orthorhombic BiGaIn4 in No. 71 was studied in r²SCAN, where its volume-normalised absorption cross-section of a small spherical particle in water over 400–700 nm equals 6.1 μm²/μm³ and its volume-normalised absorption cross-section of a small spherical particle in water over 700–1350 nm equals 1.7 μm²/μm³.
Ba4Pd3Pt in Pmm2 was studied in r²SCAN, where its volume-normalised absorption cross-section of a small spherical particle in water over 400–700 nm equals 17 μm²/μm³ and its volume-normalised absorption cross-section of a small spherical particle in water over 700–1350 nm equals 6.7 μm²/μm³.
Within r²SCAN, tetragonal MoW4V3 in No. 123 is found to have a volume-normalised absorption cross-section of a small spherical particle in water over 400–700 nm of 11 μm²/μm³ and a volume-normalised absorption cross-section of a small spherical particle in water over 700–1350 nm of 4.2 μm²/μm³.
Within r²SCAN, tetragonal GaAu6Cu in No. 139 is found to have a volume-normalised absorption cross-section of a small spherical particle in water over 400–700 nm of 27 μm²/μm³ and a volume-normalised absorption cross-section of a small spherical particle in water over 700–1350 nm of 1.5 μm²/μm³.